{"formula": "the gas-phase dissociative ionization e⁻ + CoH2F → CoHF⁺ + H + 2 e⁻", "xc": "B2GP-PLYP-D3(BJ)//ωB97X-D3(BJ)", "remark": "not checked against measurements; a ground state's spin is unsure; a species has a lower, rearranged form", "thermochemical threshold E_th(0 K) [eV]": 11.42}
{"formula": "the gas-phase dissociative ionization e⁻ + Zr(NMe2) → Zr + NMe2⁺ + 2 e⁻", "xc": "B2GP-PLYP-D3(BJ)//ωB97X-D3(BJ)", "remark": "not checked against measurements; a ground state's spin is unsure; an atom's spin-orbit lowering may be too small; the ion is taken intact, though it has a lower isomer", "thermochemical threshold E_th(0 K) [eV]": 12.35}
{"formula": "the gas-phase dissociative electron attachment e⁻ + AsMe2Ph → AsMePh⁻ + CH3", "xc": "B2GP-PLYP-D3(BJ)//ωB97X-D3(BJ)", "remark": "not checked against measurements", "thermochemical threshold E_th(0 K) [eV]": 1.42}
{"formula": "dissociative electron ionisation of an isolated HCS molecule into CS⁺, atomic hydrogen and 2 outgoing electrons", "xc": "PBE0-D3(BJ)//ωB97X-D3(BJ)", "remark": "not checked against measurements", "thermochemical threshold E_th(0 K) [eV]": 13.66}